When Cs2Pa3PuO12 (R-3m) is calculated with HSE06, the calculated smallest direct gap is 2.87 eV.
We ran HSE06 on NH4AlF4 (P42/mbc) and found that its calculated smallest direct gap is 9.45 eV and its calculated fundamental gap including spin–orbit effects is 9.44 eV.
We ran r2SCAN+rVV10 on KScBr4 (C2/c) and found that its calculated smallest direct gap is 3.19 eV.
We ran r2SCAN+rVV10 on TlCdSnCl5 (C2/c) and found that its calculated smallest direct gap is 2.99 eV and its calculated fundamental gap including spin–orbit effects is 2.84 eV.